Simulation summary

Na2[B(OH)4]Cl [P4/nmm] / HSE06 hybrid DFT / computed min. direct gap: 6.70 eV / computed E_g (with SOC): 6.70 eV